{"formula": "TlInF3", "sg": "I4/mmm", "case": "(100) surface, 4.3 Å film", "xc": "hybrid DFT (HSE06)", "mean nearest-neighbour (NN) spacing [Å]": 2.178, "slab thickness between the outermost nuclei [Å]": 4.613, "closest atom–atom distance [Å]": 2.025}
{"formula": "W3Te4 (0001) surface", "sg": "R-3, no. 148", "case": "film 7.8 angstroms in thickness", "xc": "DFT (r2SCAN)", "mean nearest-neighbour (NN) spacing [Å]": 2.670, "slab thickness between the outermost nuclei [Å]": 6.795, "closest atom–atom distance [Å]": 2.555}
{"formula": "MgSnP", "case": "(10-11)-cut slab, slab thickness of about 8 Å, indexed in the ordered cell, Sn atoms nearest the surface replaced with Si", "xc": "DFT-PBEsol", "mean nearest-neighbour (NN) spacing [Å]": 2.379, "thickness d from the bottommost to the topmost atom [Å]": 5.598, "nearest-neighbour distance from a substitution site to the rest of the slab [Å]": 2.208}
{"formula": "PdCuZnAl (110) surface", "sg": "P4mm, no. 99", "case": "film 12.9 angstroms in thickness", "xc": "DFT (r2SCAN)", "mean nearest-neighbour (NN) spacing [Å]": 2.530, "slab thickness between the outermost nuclei [Å]": 10.82, "closest atom–atom distance [Å]": 2.492}
{"formula": "TaCo2Ni", "case": "(0001) film, about 12 Å thick (on the ordered crystal's own axes), with Cu for the outermost Co", "xc": "DFT-PBEsol", "mean nearest-neighbour (NN) spacing [Å]": 2.472, "thickness d from the bottommost to the topmost atom [Å]": 10.48, "nearest-neighbour distance from a substitution site to the rest of the slab [Å]": 2.558}
{"formula": "LiNbO2 (11-20) surface", "sg": "R3m, no. 160", "case": "film 5.8 angstroms in thickness", "xc": "hybrid DFT (HSE06)", "mean nearest-neighbour (NN) spacing [Å]": 1.951, "slab thickness between the outermost nuclei [Å]": 4.228, "closest atom–atom distance [Å]": 1.907}
{"formula": "HfV2B6", "sg": "P6/mmm", "case": "(10-10) surface, 9.1 Å film", "xc": "DFT (r2SCAN)", "mean nearest-neighbour (NN) spacing [Å]": 1.932, "slab thickness between the outermost nuclei [Å]": 7.680, "closest atom–atom distance [Å]": 1.702}
{"formula": "Ti4Ir3 (001) surface", "sg": "P-1, no. 2", "case": "film 11.7 angstroms in thickness", "xc": "DFT (r2SCAN)", "mean nearest-neighbour (NN) spacing [Å]": 2.565, "slab thickness between the outermost nuclei [Å]": 10.71, "closest atom–atom distance [Å]": 2.462}
{"formula": "LaPdZnGe2 (100) surface", "sg": "I-4m2, no. 119", "case": "film 4.2 angstroms in thickness", "xc": "DFT (r2SCAN)", "mean nearest-neighbour (NN) spacing [Å]": 2.596, "slab thickness between the outermost nuclei [Å]": 2.441, "closest atom–atom distance [Å]": 2.467}
{"formula": "Cd2OS (010) surface", "sg": "Cm, no. 8", "case": "film 5.8 angstroms in thickness", "xc": "hybrid DFT (HSE06)", "mean nearest-neighbour (NN) spacing [Å]": 2.209, "slab thickness between the outermost nuclei [Å]": 4.453, "closest atom–atom distance [Å]": 2.066}
{"formula": "MgAg2Cu (110) surface", "sg": "Fm-3m, no. 225", "case": "film 6.7 angstroms in thickness", "xc": "DFT (r2SCAN)", "mean nearest-neighbour (NN) spacing [Å]": 2.687, "slab thickness between the outermost nuclei [Å]": 4.827, "closest atom–atom distance [Å]": 2.647}
{"formula": "CoGa2Al6 (110) surface", "sg": "Immm, no. 71", "case": "film 13.5 angstroms in thickness", "xc": "DFT (r2SCAN)", "mean nearest-neighbour (NN) spacing [Å]": 2.411, "slab thickness between the outermost nuclei [Å]": 11.55, "closest atom–atom distance [Å]": 2.306}
{"formula": "HfTi2Ge2 (100) surface", "sg": "P4/mbm, no. 127", "case": "film 10.4 angstroms in thickness", "xc": "DFT (r2SCAN)", "mean nearest-neighbour (NN) spacing [Å]": 2.630, "slab thickness between the outermost nuclei [Å]": 8.982, "closest atom–atom distance [Å]": 2.564}
{"formula": "Mo2PtPd6 (100) surface", "sg": "C2/m, no. 12", "case": "film 11.0 angstroms in thickness", "xc": "DFT (r2SCAN)", "mean nearest-neighbour (NN) spacing [Å]": 2.654, "slab thickness between the outermost nuclei [Å]": 10.18, "closest atom–atom distance [Å]": 2.561}
{"formula": "BeHgS2", "sg": "Pmn21", "case": "(100) surface, 5.5 Å film", "xc": "hybrid DFT (HSE06)", "mean nearest-neighbour (NN) spacing [Å]": 2.151, "slab thickness between the outermost nuclei [Å]": 4.307, "closest atom–atom distance [Å]": 2.013}
{"formula": "BiSbTe3", "sg": "R3m, no. 160", "case": "two-dimensional (2D) nanosheet, 2-layer stack", "xc": "r²SCAN+D3(BJ)", "mean nearest-neighbour (NN) spacing [Å]": 3.056, "thickness d from the bottommost to the topmost atom [Å]": 17.87, "mean spacing of neighbouring layers [Å]": 10.42}
{"formula": "HfO2 (100) surface", "sg": "Pmn21, no. 31", "case": "film 6.8 angstroms in thickness", "xc": "hybrid DFT (HSE06)", "mean nearest-neighbour (NN) spacing [Å]": 1.977, "slab thickness between the outermost nuclei [Å]": 5.444, "closest atom–atom distance [Å]": 1.939}
{"formula": "SrPdIn4 (100) surface", "sg": "P21/m, no. 11", "case": "film 13.2 angstroms in thickness", "xc": "DFT (r2SCAN)", "mean nearest-neighbour (NN) spacing [Å]": 2.873, "slab thickness between the outermost nuclei [Å]": 12.04, "closest atom–atom distance [Å]": 2.650}
{"formula": "Nb2VMo", "sg": "Fm-3m", "case": "(110) surface, 4.5 Å film", "xc": "DFT (r2SCAN)", "mean nearest-neighbour (NN) spacing [Å]": 2.598, "slab thickness between the outermost nuclei [Å]": 2.179, "closest atom–atom distance [Å]": 2.597}
{"formula": "Hf2TaAu (110) surface", "sg": "P4/mmm, no. 123", "case": "film 4.7 angstroms in thickness", "xc": "DFT (r2SCAN)", "mean nearest-neighbour (NN) spacing [Å]": 2.744, "slab thickness between the outermost nuclei [Å]": 2.436, "closest atom–atom distance [Å]": 2.719}
{"formula": "Fe2PtPdNi2 (101) surface", "sg": "P4/mmm, no. 123", "case": "film 10.2 angstroms in thickness", "xc": "DFT (r2SCAN)", "mean nearest-neighbour (NN) spacing [Å]": 2.465, "slab thickness between the outermost nuclei [Å]": 8.913, "closest atom–atom distance [Å]": 2.358}
{"formula": "Ti2MoPd (110) surface", "sg": "Fm-3m, no. 225", "case": "film 4.4 angstroms in thickness", "xc": "DFT (r2SCAN)", "mean nearest-neighbour (NN) spacing [Å]": 2.543, "slab thickness between the outermost nuclei [Å]": 2.162, "closest atom–atom distance [Å]": 2.520}
{"formula": "Y6AlTe2", "sg": "P-62m", "case": "(10-10) surface, 21.3 Å film", "xc": "DFT (r2SCAN)", "mean nearest-neighbour (NN) spacing [Å]": 3.097, "slab thickness between the outermost nuclei [Å]": 19.45, "closest atom–atom distance [Å]": 2.937}
{"formula": "PtTa2S4Se2", "sg": "C2/m, no. 12", "case": "two-dimensional (2D) nanosheet, 1L", "xc": "r²SCAN+D3(BJ)", "mean nearest-neighbour (NN) spacing [Å]": 2.425, "thickness d from the bottommost to the topmost atom [Å]": 3.515, "lattice parameter a [Å]": 3.315, "b-axis lattice constant [Å]": 18.43}